Calculated properties

triclinic Zr4HfSc7Ba4AsS23 (space group #1) | r2SCAN+rVV10 | enthalpy of formation -2.11 eV atom⁻¹
trigonal Nb3NaN4 (space group #164) | r²SCAN | modulus of rigidity 115 GPa | elastic modulus (E) 290 GPa
1T-hafnium disulfide | r2SCAN+D4 | total magnetic moment per atom 0.00 μB per atom
trigonal HfBeTe (space group #164) | r²SCAN | modulus of rigidity 29 GPa | elastic modulus (E) 72 GPa